Calculated properties

V_O near the interface of m-HfO2 (001) over amorphous SiO2, d = 5.9 Å from interface 1 into the monoclinic HfO2 layer, site with 3 Hf nearest neighbours by TASK (remark: one site in one model; shallow levels aren't counted) → stable charge q for E_F at the VBM of monoclinic HfO2 2 e, lowest-formation-energy charge state for E_F at the conduction band edge of m-HfO2 -2 e